First-principles data

isolated slab with 6 metal-atom layers built from bulk ferroelectric Pca21 Hf$_{0.5}$Zr$_{0.5}$O$_{2}$ in the (001) orientation, polar axis c, Hf and Zr in alternate planes, with 1 HCl taken up on each face per 26 Å² cell, faces named by its polarization as cut by r²SCAN+rVV10 (remark: not checked against measurements; the film left that phase as it relaxed, and what it became depends on the search) => mean bond length of Cl bound to 1 cation (at the polarization's positive face) 2.47 Å, mean Bader charge of Cl bound to 1 cation (at the polarization's positive face) -0.65 e, mean cation–O bond length for 2-coordinate O on the positively polarized surface 1.94 Å, average Bader charge of 2-fold coordinated O on the positive polar surface -1.18 e, mean cation–O bond length for 4-coordinate O on the positively polarized surface 2.20 Å, average Bader charge of 4-fold coordinated O on the positive polar surface -1.37 e
isolated slab with 8 metal-atom layers built from bulk ferroelectric Pca21 HfO$_{2}$ in the (101) orientation, polar axis c, with 1 × (O replaced by 2 Cl) on each face per 36 Å² cell, faces named by its polarization as cut by r²SCAN+rVV10 (remark: not checked against measurements; the film left that phase as it relaxed, and what it became depends on the search) => mean bond length of Cl bound to 1 cation (at the polarization's positive face) 2.36 Å, mean Bader charge of Cl bound to 1 cation (at the polarization's positive face) -0.64 e, mean cation–Cl bond length for 2-coordinate Cl on the positively polarized surface 2.68 Å, average Bader charge of 2-fold coordinated Cl on the positive polar surface -0.69 e, mean cation–O bond length for 3-coordinate O on the positively polarized surface 2.08 Å, average Bader charge of 3-fold coordinated O on the positive polar surface -1.29 e